Q: What does r2SCAN+rVV10 on rescaled PBEsol geometries give for the solute Au on the (0001) surface of Ru [P63/mmc] (unreconstructed, with the A step (close-packed, with a square microfacet), on the vicinal (01-19) surface with terraces 10.5 Å wide on average, between A and B steps in turn, one Au per 8.1 Å of step) (remark: not checked against measurements)?
A: The step binding energy (most stable step site vs. most stable terrace site, positive if the step is favored) is 0.30 eV, the change in step line energy upon Au segregation from the terrace to the step edge is -37 meV/Å, the log10 enrichment factor of the preferred step site over the preferred terrace site from dilute-limit Boltzmann statistics at 25 °C is 5.1, the log10 enrichment factor of the preferred step site over the preferred terrace site from dilute-limit Boltzmann statistics at 200 °C is 3.2 and the log10 enrichment factor of the preferred step site over the preferred terrace site from dilute-limit Boltzmann statistics at 400 °C is 2.2.